- Cr₇Se₈ (space group C2/m, #12): r2SCAN heat of formation -0.76 eV/atom